Simulation summary

Formula	Space group	Theory	net spin moment [μB per atom]
cesium tin bismuth arsenide Cs2SnBiAs	Ima2	r²SCAN	0.0